First-principles data

compound	system	method	remark	¹¹⁵In nuclear quadrupole coupling constant (C_Q) [MHz]	η (EFG)
amorphous-phase InGaZnO₄	In atom (bonded to 6 O; 2.52 Å from the defect) at an O vacancy holding two H (charge +2; as one H on metal and a hydroxyl; the missing O was bonded to 3 In and 1 Zn; nearest metals Zn at 1.7 Å, In at 2.2 Å, In at 2.3 Å, In at 2.5 Å and Zn at 3.0 Å)	r²SCAN	such values missed their lab check, which had only other elements; a learned potential made the glass	-216	0.57